First-principles data

With r²SCAN+rVV10, we obtain for (Ca, Ge) co-doped layered hexagonal AlN with 8.33% Ca and 8.33% Ge on the cation sites, layers held flat (stress-free, Al40Ca4Ge4N48 SQS supercell, one configuration) an average Bader charge of Al of 2.52 e, an average Bader charge of Ca of 1.38 e, an average Bader charge of Ge of 2.12 e and an average Bader charge of N of -2.39 e.
Calculations on an isolated slab with 5 metal-atom layers built from bulk P42/nmc HfO2 in the (101) orientation (hkl for a 3.6 × 3.6 × 5.2 Å cell, surface substitution of 1 × (2 N for 3 O) per 45 Å² cell per side) with r²SCAN+rVV10 (remark: not checked against measurements; it may have no barrier to the lower form; only metastable; the k-mesh can miss a band edge) yield a VBM depth below the mean vacuum level of the two faces of 5.83 eV, an E_vac − E_CBM averaged over both faces of 2.07 eV and a calculated bandgap energy (counting any surface states) of 3.77 eV.
With PBE0-D3(BJ)/SMD//B3LYP-D4 with 12 explicit outer waters, we obtain for [Ga(C6H5N3)(H2O)5]³⁺(aq) ⇌ [Ga(C6H5N3)(OH)(H2O)4]²⁺(aq) + H⁺(aq) (ligand, in any protonation state: benzotriazole) (remark: the same calculation in ωB97M-V/SMD missed its lab check; the method's mean absolute error on like measurements is 2.2 log units) a −log₁₀ Ka (T = 25 °C) of 0.4.
With DFT (r2SCAN), we obtain for an isolated 3.03 nm thick (111) slab of AlIr (Pm-3m) (thickness 35 atomic layers, two Al-terminated surfaces, T = 300 K, I ∥ [1-21]) (remark: not checked against measurements) a Sharvin conductance per unit width of 11.9 G₀/nm, a specific ballistic conductance Gb/A of 0.306 ×10¹⁵ S/m², a bulk-normalized ballistic conductance per area of 0.991 and an electrical conductivity normalized to the bulk value for the same constant relaxation time of 0.806.